Computed values

Crystal	Space group	Case	Theory	Remark	E_surf [J m⁻²]	experiment
TiO₂ (0 0 1) surface	No. 62	4.5 Å thick	MACE-MPA-0 (machine-learned potential)	doubtful	0.86	TiO2 (rutile, P42/mnm): mean surface energy = 2.2 J/m² (calorimetry)
Al₃PtFe₂ (1 1 0) surface	No. 123	8.2 Å thick	LDA	doubtful: it includes the strain energy of another functional's geometry	2.33	-
AlBa₂ (101̄0) surface	No. 189	15.2 Å thick	PBEsol	-	0.44	-
NiZr₂P₂ (101̄0) surface	No. 194	6.5 Å thick	r2SCAN+SOC	doubtful: it includes the strain energy of another functional's geometry	2.18	-
Y3Ni2Zn	P4/mmm	(101) surface, 12.9 Å film	PBEsol	-	1.55	-
NiFe₈ (1 1 0) surface	No. 139	11.9 Å thick	EAM (force field)	-	1.65	-
IrZrBa (1 0 0) surface	No. 129	14.0 Å thick	PBEsol	-	1.09	-
Zn₄AgBa₅ (1 1 0) surface	No. 123	5.7 Å thick	HSE06	doubtful: it includes the strain energy of another functional's geometry	0.41	-
AuSc (1 1 0) surface	No. 221	4.7 Å thick	PBEsol	-	1.27	-
In₂PAs (0 1 0) surface	No. 8	10.6 Å thick	HSE06	-	0.60	-
Al₂ZnAu₂ (0 1 0) surface	No. 59	4.3 Å thick	SOGGA	doubtful: it includes the strain energy of another functional's geometry	1.12	-
Na2AgAuTe2	P-6m2	(11-20) surface, 4.7 Å film	r2SCAN	-	0.37	-
Ni₂MgSb (1 1 0) surface	No. 225	10.8 Å thick	MACE-MPA-0 (machine-learned potential)	-	0.70	-
Rh₄MoZr₅ (1 1 0) surface	No. 123	4.7 Å thick	HSE06	doubtful: it includes the strain energy of another functional's geometry	1.71	-
RhPt2Ge4	C2/m	(010) surface, 8.4 Å film	SevenNet-0 (machine-learned potential)	-	0.87	-
Ta₂TiGe₂ (1 0 0) surface	No. 127	10.1 Å thick	r2SCAN	-	2.54	-